DFT results

r2SCAN meta-GGA gives ScHf3Ga12 in P4mm an ε″ (interband, 3 eV) of 25 and an ε″ (interband, 5 eV) of 11.

r2SCAN meta-GGA gives SrRh2InSi in P4/nmm an ε″ (interband, 3 eV) of 10 and an ε″ (interband, 5 eV) of 4.3.

r2SCAN meta-GGA gives LuPt2Si in Pnma an ε″ (interband, 0.5 eV) of 26, an ε″ (interband, 0.75 eV) of 26, an ε″ (interband, 1 eV) of 19, an ε″ (interband, 1.25 eV) of 22, an ε″ (interband, 1.5 eV) of 20 and an ε″ (interband, 2 eV) of 20.

r2SCAN meta-GGA gives MgHf2Cu6 in P6/mmm an ε″ (interband, 0.5 eV) of 95, an ε″ (interband, 0.75 eV) of 75, an ε″ (interband, 1 eV) of 56, an ε″ (interband, 1.25 eV) of 33, an ε″ (interband, 1.5 eV) of 20 and an ε″ (interband, 2 eV) of 12.